Computed values

Ti3AgTe6 (R-3), (11-20) surface, 9.8 Å film by HSEsol -> workfunction 5.04 eV
diindium selenide (In2Se) (#164), (10-10) face, 10.5 Å thick film by GGA-PBEsol -> workfunction 3.79 eV